DFT results

Task: estimate the revPBE+D3 result for A15 Nb3Sn (Pm-3n).
Answer: magnetic moment 0.00 μB/atom

Task: estimate the revPBE+D3 result for orthorhombic BaY2CuO5 (Y211) (Pnma) (remark: in its own antiferromagnetic order).
Answer: magnetic moment 0.00 μB/atom

Q: What does LDA give for orthorhombic NaMnF3 (sodium manganese trifluoride) (Pnma) (remark: in its own antiferromagnetic order)?
A: The magnetic moment is 0.00 μB/atom.

Task: estimate the revTPSS result for monoclinic CrS (chromium(II) sulfide) (C2/c) (remark: in its own antiferromagnetic order).
Answer: magnetic moment 0.00 μB/atom

Task: estimate the B3LYP result for L21 Cu2NiSn.
Answer: magnetic moment 0.00 μB/atom

Task: estimate the r2SCAN-L result for heazlewoodite (nickel subsulfide).
Answer: magnetic moment 0.00 μB/atom

Q: What does BEEF-vdW give for Ca3Fe2O12Si3 garnet (remark: in its own antiferromagnetic order)?
A: The magnetic moment is 0.00 μB/atom.

Q: What does optB86b-vdW give for tetragonal BaFeO10Si4 (P4/ncc) (remark: in its own antiferromagnetic order)?
A: The magnetic moment is 0.00 μB/atom.

Q: What does RPBE give for RbFeMo2O8 (P-3m1) (remark: in its own antiferromagnetic order)?
A: The magnetic moment is 0.00 μB/atom.

Q: What does PBEsol give for α-manganese molybdate (C2/m) (remark: in its own antiferromagnetic order)?
A: The magnetic moment is 0.00 μB/atom.

Task: estimate the HSEsol result for hexagonal Ba3NiO9Sb2 (P6_3mc) (remark: in its own antiferromagnetic order).
Answer: magnetic moment 0.00 μB/atom

Q: What does vdW-DF-cx give for almandine (Al2Fe3O12Si3) (remark: in its own antiferromagnetic order)?
A: The magnetic moment is 0.00 μB/atom.